DFT results

Ni2CuB2 [P4/mbm] by r2SCAN -> maximum ρλ over the transport axes 14.4 ×10⁻¹⁶ Ω m²
Fr2RbInI6 [Fm-3m] by r²SCAN+rVV10 -> average QTAIM charge of Fr 0.87 e, average QTAIM charge of Rb 0.79 e, average QTAIM charge of In 1.28 e, average QTAIM charge of I -0.64 e
Ba2CuGa5 [Cmcm] by r2SCAN -> number of 5p electrons per barium atom in filled states 5.9, Ba 5p-band center vs. EF (occupied states) -13.52 eV, number of 3d electrons per copper atom in filled states 9.8, Cu 3d-band center vs. EF (occupied states) -2.66 eV, number of 4s electrons per gallium atom in filled states 1.2, Ga 4s-band center vs. EF (occupied states) -5.94 eV
C5H5O3N [P-1] by HSE06 -> computed bandgap 4.56 eV